Calculated properties

When randomly placed Co vacancies in Co2Si (Pnma) (6.2 per 100 lattice sites, or 9% of the Co sites, begun with parallel moments, atoms at rest, averaged over directions, two spin channels in parallel) is calculated with LDA + Kubo-Greenwood on PBEsol geometries (remark: may be somewhat high, as the method gives the perfect crystal a resistivity too; spin mixing could raise it; unreliable and perhaps mostly an artifact, as the method gives even the perfect crystal a sizable resistivity; the host has few or slow carriers, so it may be off severalfold; any ferromagnetism of this host is weak, and may not be real), the ρ0 is 134 micro-ohm cm and the ρ_res/c (c = defect concentration) is 21 μΩ cm per % of sites.